## tetragonal U2Ir2In (P4/mbm)
DFT-PBEsol results
formation energy per atom: -0.34 eV/atom

## trigonal SrCoO6At (P312)
hybrid DFT (HSE06) results
volume: 13.8 Å³ per atom